{"formula": "Ni2Ge", "sg": "P63/mmc", "xc": "HSE03", "near-Fermi-level density of states (DOS, window half-width ≈ 0.4 eV) [states/eV per atom]": 0.424}
{"formula": "In4Al2P2SbAs3", "sg": "Pm", "xc": "PBEsol", "formation energy from the elements [eV/atom]": -0.2}
{"formula": "Rb₂KAt₃", "sg": "P3̄m1", "case": "neutral astatine vacancy defect (next to 3 K and 3 Rb), cell size N_atoms = 24", "xc": "HSE06", "remark": "doubtful: the k-mesh, or the interpolation on it, may be too coarse", "net magnetic moment of the simulation cell (spin only) [Bohr magnetons]": 0.500, "max. atomic spin moment m_s [Bohr magnetons]": 0.007}
{"formula": "Ti₆O", "sg": "C2/m", "xc": "HSE06", "near-Fermi-level density of states (DOS, window half-width ≈ 0.4 eV) [states/eV per atom]": 0.511}
{"formula": "Au₃ZnSn₃", "sg": "R3̄", "xc": "r2SCAN", "near-Fermi-level density of states (DOS, window half-width ≈ 0.4 eV) [states/eV per atom]": 0.365}
{"formula": "ScSbS₃", "sg": "C2/m", "xc": "r2SCAN", "directionally averaged hole effective mass (harmonic mean) [m_e]": 0.726}
{"formula": "In₄Ga₄Se₇Te", "sg": "P1", "case": "neutral gallium vacancy defect (site 2 of 4), 32-atom supercell, referenced to the pure elements", "xc": "r2SCAN+rVV10", "E_form [eV]": 2.4}
{"formula": "AgIn₂Te₃I", "sg": "Cm", "case": "chlorine replacing tellurium (next to 3 In), doped with 16.7% chlorine", "xc": "r2SCAN", "unit-cell edge length a [Å]": 14.56, "cell parameter along the b axis [Å]": 4.550, "cell parameter along the c axis [Å]": 7.974, "avg. dopant–NN distance (3 neighbors) [Å]": 2.784, "relative change in volume per atom [%]": -0.700}
{"formula": "B₄P₂AsSb", "sg": "R3m", "xc": "PBEsol", "G_Hill [GPa]": 124.5, "Young's modulus E in the Hill approximation [GPa]": 288.3, "stiffness matrix element C11 [GPa]": 315.4, "stiffness matrix element C12 [GPa]": 56.36, "stiffness matrix element C13 [GPa]": 42.97}
{"formula": "BeCdSe₂", "sg": "Pmc2₁", "xc": "PBEsol+D3(BJ)", "calculated smallest valence-to-conduction band gap at the same k-point [eV]": 1.441}
{"formula": "orthorhombic WO₃", "sg": "Pbcn", "case": "iron replacing tungsten, substitution level 1/8", "xc": "r2SCAN+rVV10", "remark": "doubtful: it includes the strain energy of another functional's geometry", "substitutional energy [eV]": 7.5}
{"formula": "Mg2Si3O8", "sg": "C2/m", "case": "(110) surface, 4.7 Å film", "xc": "optB88-vdW", "ionization energy [eV]": 8.2}
{"formula": "HfZrMoZn", "sg": "F4̄3m", "xc": "PBEsol+DMFT", "max. long-lived d moment (PM state) [Bohr magnetons]": 0.090, "largest unscreened (instantaneous) d-shell local moment [Bohr magnetons]": 1.665, "effective mass enhancement": 1.036}
{"formula": "(100) BaAg₂GaSn surface", "sg": "P4/nmm", "case": "film thickness 4.7 Å", "xc": "HSE06", "remark": "doubtful: it includes the strain energy of another functional's geometry", "γ_surf [J m⁻²]": 0.6}
{"formula": "CsCl-type PdIn", "xc": "HSE06", "calculated band gap E_g [eV]": 0.0, "experiment": "band gap 0 eV (B2, a metal, no gap)"}
{"formula": "La₆Bi₂AsTe₃", "sg": "P1̄", "case": "lead replacing bismuth, substitution level 1/6", "xc": "PBEsol", "near-Fermi-level density of states (DOS, window half-width ≈ 0.4 eV) [states/eV per atom]": 0.445}
{"formula": "HfCrN", "sg": "P4/nmm", "case": "(100) surface, 6.2 Å film", "xc": "r2SCAN", "remark": "doubtful", "near-Fermi-level density of states (DOS, window half-width ≈ 0.2 eV) [states/eV per atom]": 0.349, "spin polarization around the Fermi energy [%]": -7.43, "max. atomic spin moment m_s [Bohr magnetons]": 2.962}
{"formula": "(101̄0) Mg₂Ga surface", "sg": "P6̄2m", "case": "film thickness 14.0 Å", "xc": "PBEsol+D3(BJ)", "remark": "doubtful: it includes the strain energy of another functional's geometry", "γ_surf [J m⁻²]": 1.1}
{"formula": "(010) HfTi₂N₂ surface", "sg": "Immm", "case": "film thickness 6.1 Å", "xc": "r2SCAN+SOC", "work function φ [eV]": 3.0}
{"formula": "Ga₆P₃As₂Sb", "sg": "Cm", "case": "neutral gallium vacancy defect (site 1 of 6), 36-atom supercell, referenced to the pure elements", "xc": "HSE06", "remark": "doubtful: it includes the strain energy of another functional's geometry", "E_form [eV]": 4.7}
{"formula": "Mn₂Fe₅", "sg": "P1̄", "xc": "PBEsol", "calculated band gap E_g [eV]": 0.0}
{"formula": "Ga₄AlAsSb₄", "sg": "Cm", "xc": "r2SCAN", "volume [A^3/atom]": 28}
{"formula": "ZnIn2SnAs4", "sg": "I-42m", "case": "P substituting for As, 1 in 16", "xc": "HSE06", "substitutional energy [eV]": 0.1}
{"formula": "Mg₂WRh₃", "sg": "P4/mmm", "case": "neutral tungsten-on-magnesium antisite defect, 24-atom supercell, referenced to the pure elements", "xc": "r2SCAN", "E_form [eV]": 0.5}